According to DFT (r2SCAN), PdAuSn2 (P-3m1) has a computed band gap of 0.00 eV.